compound	symmetry	theory	maximum local magnetic moment [μ_B]	magnetization [T]	E(lowest non-FM order) − E(FM) [meV per magnetic atom]
Gd<sub>3</sub>CrS<sub>6</sub>	C2/m, No. 12	PBE	6.90	0.00	-7